DFT results

- In<sub>2</sub>BiSb [#11], biaxial ε<sub>∥</sub> = -0.75%, (100) plane: PBEsol longest Sb–X distance (X = first-shell neighbor) 3.028 Å, ε<sub>⊥</sub> (normal to the (100) plane) 1.450 %